First-principles data

Calculations on Y6S3Te5Se [Cm] with r2SCAN+D3(BJ) yield an average distance from Se to its 3 nearest neighbors of 3.071 Å and an average distance from Te to its 3 nearest neighbors of 3.031 Å.
With r2SCAN+rVV10, we obtain for Cr₂Ga₂Se₃S₃ [Cm] an average distance from Se to its 3 nearest neighbors of 2.480 Å and an average distance from S to its 3 nearest neighbors of 2.370 Å.
Calculations on RbSc₅Se₈ [C2/m] with DFT (r2SCAN) yield an average distance from Se to its 3 nearest neighbors of 2.699 Å.
With HSE06+D3, we obtain for Sc2Sb2Se3S3 [Pm] an average distance from Se to its 3 nearest neighbors of 2.690 Å and an average distance from S to its 3 nearest neighbors of 2.597 Å.
Calculations on Ge₆Se₅S [Imm2] with r2SCAN+rVV10 yield an average distance from Se to its 3 nearest neighbors of 2.599 Å.
Calculations on Ga₂AlInTeSeS₂ [Cm] with rev-vdW-DF2 yield an average distance from Se to its 3 nearest neighbors of 2.487 Å and an average distance from Te to its 3 nearest neighbors of 2.644 Å.
Calculations on Zr2TaSe2S3Te [Cm] with r2SCAN+D3(BJ) yield an average distance from Se to its 3 nearest neighbors of 2.641 Å and an average distance from S to its 3 nearest neighbors of 2.536 Å.
Calculations on Hf3TaS2TeSe5 [Pm] with r2SCAN+D3(BJ) yield an average distance from Se to its 3 nearest neighbors of 2.640 Å and an average distance from Te to its 3 nearest neighbors of 2.856 Å.
With r2SCAN+D3(BJ), we obtain for W₄S₄TeSe₃ [Cm] an average distance from Se to its 3 nearest neighbors of 2.518 Å and an average distance from Te to its 3 nearest neighbors of 2.696 Å.
Calculations on VSn2TaTe2Se6 [Pm] with r2SCAN+D3(BJ) yield an average distance from Se to its 3 nearest neighbors of 2.642 Å and an average distance from Te to its 3 nearest neighbors of 2.904 Å.
Calculations on tantalum triselenide (TaSe₃) [P2₁/m] with r2SCAN+D3(BJ) yield an average distance from Se to its 3 nearest neighbors of 2.653 Å.
Calculations on NbSn₂Se₆ [C2/m] with r2SCAN+D3(BJ) yield an average distance from Se to its 3 nearest neighbors of 2.684 Å.